Simulation summary

formula; space group; case; method; remark; mean electron effective mass [m_e]; measured
GaInF₆; No. 225; -; HSE06 with spin-orbit coupling where it matters, over all directions; -; 0.44; -
PbTlF₃; No. 160; -; HSE06 with spin-orbit coupling where it matters; -; 1.03; -
AlScCO; No. 186; -; HSE06 with spin-orbit coupling where it matters, over all directions; -; 0.60; -
InCd₂AgS₄; No. 8; -; HSE06 with spin-orbit coupling where it matters, over all directions; -; 0.18; -
GaInZn₄MgO₈; No. 160; -; r²SCAN, without spin-orbit coupling, over all directions; -; 0.26; -
Lu₂Ca₃Si₃O₁₂; No. 230; -; r²SCAN, without spin-orbit coupling, over all directions; -; 0.65; -
Y₃Sr₂N₃H₄; No. 139; -; r²SCAN, without spin-orbit coupling, over all directions; -; 0.28; -
SnZn₂As₂I₂; No. 115; -; HSE06 with spin-orbit coupling where it matters; -; 0.21; -
PbF2; Fm-3m; -; r²SCAN, without spin-orbit coupling, over all directions; -; 0.75; -
PdSr₂O₃; No. 71; -; HSE06 with spin-orbit coupling where it matters, over all directions; -; 0.50; -
Co₃Ca₂SrN₃; No. 65; carriers: electrons; HSE06 with spin-orbit coupling where it matters, over all directions; without spin-orbit coupling; 0.48; -
Sn₆I₅Cl₇; No. 31; carriers: electrons; HSE06 with spin-orbit coupling where it matters, over all directions; -; 0.59; -
olivine-type Mg₂GeS₄; -; -; r²SCAN+rVV10, without spin-orbit coupling, over all directions; -; 0.61; -
TiPbSr₂O₆; No. 14; -; r²SCAN, without spin-orbit coupling, over all directions; -; 0.41; -
Be₂ZnHgTe₄; No. 82; -; HSE06 with spin-orbit coupling where it matters, over all directions; -; 0.41; -
MnCoLu₂O₆; No. 14; -; r²SCAN+U, without spin-orbit coupling, over all directions; -; 2.68; -
InZnNS; No. 160; -; HSE06 with spin-orbit coupling where it matters, over all directions; -; 0.12; -
NaCl-type calcium monotelluride; -; -; HSE06 with spin-orbit coupling where it matters, over all directions; -; 0.36; -
ZnBPO; No. 160; -; HSE06 with spin-orbit coupling where it matters, over all directions; -; 0.29; -
MgYLi₄P₃; No. 160; -; HSE06 with spin-orbit coupling where it matters, over all directions; -; 0.46; -
AgNa₂PO₄; No. 31; -; r²SCAN, without spin-orbit coupling, over all directions; -; 0.49; -
AlBe₄Ir; No. 216; -; HSE06 with spin-orbit coupling where it matters, over all directions; -; 0.20; -
MnCoTl₂O₆; No. 146; -; r²SCAN+U, without spin-orbit coupling, over all directions; -; 0.34; -
AlSi₈As; No. 160; -; HSE06 with spin-orbit coupling where it matters, over all directions; -; 0.36; -
cubic perovskite potassium tantalum oxide; -; carriers: electrons; HSE06 without spin-orbit coupling, over all directions; -; 0.46; electron mass = 0.8 m_e (perovskite, density-of-states, Seebeck coefficient)
Sn₃Ba₃Si₂O₁₃; No. 189; -; r²SCAN, without spin-orbit coupling, over all directions; -; 0.38; -
ZrRu₂Ge; No. 225; -; HSE06 with spin-orbit coupling where it matters, over all directions; -; 0.86; -
HgCdAsBr; Pmc21; -; r²SCAN+rVV10; -; 0.23; -
Ba₂GeSb₄S₁₀; No. 135; -; HSE06 with spin-orbit coupling where it matters, over all directions; -; 0.44; -
Ga₂ZnLi₂O₅; No. 8; -; r²SCAN; -; 0.43; -
Zn₃Se₂Cl₂; No. 115; -; r²SCAN; -; 0.29; -
K6NaMg7H8F13; Pmm2; -; r²SCAN, without spin-orbit coupling, over all directions; -; 0.80; -